Q: What does hybrid DFT (HSE06) give for the (10-11) surface of PtAg2 (P-3m1) (4.6 Å film)?
A: The DOS within ~0.2 eV of E$_F$ is 0.351 states/eV per atom.

Task: estimate the hybrid DFT (HSE06) result for a Fe atom occupying a Pt lattice site in Cu3Au-type Pt$_3$Ti (substitution level 1/24) (remark: doubtful: it includes the strain energy of another functional's geometry).
Answer: ΔE$_{sub}$ 0.8 eV

Task: estimate the DFT (r2SCAN) result for Ir3S8 (R-3).
Answer: volume 17 A^3/atom

Q: What does DFT (r2SCAN) give for a (100)-oriented surface of RhIr$_2$ (#139) (5.4 Å thick layer)?
A: The DOS within ~0.2 eV of E$_F$ is 1.766 states/eV per atom.

Task: estimate the hybrid DFT (HSE06) result for Pt substituting for Cu in MgTiCu4In2 (P4/mmm) (1 in 16).
Answer: ΔE$_{sub}$ -1.6 eV

Task: estimate the rVV10 result for a Ga atom occupying a vanadium lattice site (next to 6 Se) in V$_2$Hf$_3$Se$_9$Te (#156) (substitution level 1/6).
Answer: DOS within ~0.4 eV of E$_F$ 0.355 states/eV per atom, spin polarization ratio near the Fermi energy 60.48 %, total spin moment per cell 4.429 Bohr magnetons and highest spin magnetic moment among all atomic sites 1.313 Bohr magnetons

Q: What does hybrid DFT (HSE06) give for S substituting for N in Na5MoNO4 (Cmcm) (1 in 4)?
A: The unit cell dimension a is 9.894 angstrom, the lattice constant b is 5.870 angstrom, the cell length c is 10.66 angstrom, the mean dopant–nearest-neighbour distance is 2.297 angstrom and the relative change in volume per atom is 2.493 %.

Task: estimate the PBEsol+SOC result for a neutral missing Zr atom in L21 Fe$_2$ZrSi (32 atoms/cell) (remark: doubtful: the moment doesn't fit the electron count, so bands are partly filled on this k-mesh).
Answer: total spin moment per cell 19.75 Bohr magnetons, highest spin magnetic moment among all atomic sites 2.075 Bohr magnetons and maximum absolute site-resolved orbital moment m$_{orb}$ 0.050 Bohr magnetons

Q: What does DFT-LDA give for the (101) surface of BaCaSb (P4/nmm) (12.9 Å film)?
A: The WF is 2.8 eV.

Task: estimate the DFT (r2SCAN) result for a (10$\bar{1}$1)-oriented surface of Sn$_5$Pt$_2$ (#166) (11.7 Å thick layer).
Answer: ⟨d$_{NN}$⟩ 2.745 angstrom, slab thickness d between the centres of the outermost atoms 10.70 angstrom and minimum interatomic distance 2.690 angstrom

Q: What does MACE-MPA-0 (machine-learned potential) give for neutral antisite Hg on the Se sublattice in ZnHgSe$_2$ (#115) (32-atom supercell, referenced to the pure elements)?
A: The defect formation enthalpy ΔH$_f$ is 2.1 eV.

Q: What does N12 give for a (100)-oriented surface of Ca$_2$CdSbBi (#36) (9.3 Å thick layer) (remark: doubtful: it includes the strain energy of another functional's geometry)?
A: The surface energy γ is 0.7 J m-2.

Q: What does DFT-LDA give for a Bi atom occupying a Pt lattice site in 1T-PtS$_2$ (substitution level 1/9)?
A: The theoretical largest E$_g$ near the Fermi energy is 0.435 eV and the theoretical HOMO-LUMO gap is 0.000 eV.
When undoped PtS2 (P-3m1) is measured, the band gap is 0.95 eV (layer-type structure).

Q: What does r2SCAN+D3(BJ)-ATM give for Sb substituting for Se (next to 3 Ta) in TaMoS3Se (P3m1) (1 in 6)?
A: The ΔE$_{sub}$ is 2.1 eV.

Task: estimate the mTASK result for a (100)-oriented surface of AgFrS (#63) (10.7 Å thick layer) (remark: doubtful).
Answer: theoretical energy band gap 3.6 eV

Q: What does DFT (r2SCAN) give for a neutral missing Pd atom (site 3 of 4) in Zn$_2$Pd$_9$Pt (#123) (48-atom supercell, referenced to the pure elements)?
A: The defect formation enthalpy ΔH$_f$ is 1.1 eV.

Q: What does DFT (PBEsol) give for a (10$\bar{1}$1)-oriented surface of Fe$_6$MgGe$_6$ (#191) (3.8 Å thick layer)?
A: The WF is 4.5 eV.

Q: What does DFT (PBEsol) give for a (110)-oriented surface of BiInAg (#216) (12.0 Å thick layer)?
A: The surface energy γ is 0.5 J m-2.

Q: What does DFT (PBEsol) give for the (100) surface of CoSn4 (P4/nbm) (12.4 Å film)?
A: The surface energy γ is 1.0 J m-2.

Q: What does vdW-DF3-opt1 give for a (100)-oriented surface of Pt$_8$Zr (#139) (8.4 Å thick layer)?
A: The WF is 5.6 eV.

Task: estimate the DFT (r2SCAN) result for In substituting for Ge (site 1 of 3) in Ge3Si2 (C2/c) (1 in 18).
Answer: ΔE$_{sub}$ 1.0 eV

Task: estimate the DFT (PBEsol) result for Pd$_6$Sc$_3$Lu$_2$Y (#71).
Answer: volume 19 A^3/atom

Q: What does PET-MAD-S 1.6 (machine-learned potential) give for In$_2$Ba$_3$Ge$_2$ (#71)?
A: The ΔE$_f$ is -0.7 eV atom⁻¹.

Task: estimate the SevenNet-l3i5 (machine-learned potential) result for a neutral missing O atom (next to 3 Al and 1 Cu) in Al$_4$InCuO$_8$ (#216) (28-atom supercell, referenced to the pure elements).
Answer: defect formation enthalpy ΔH$_f$ 5.1 eV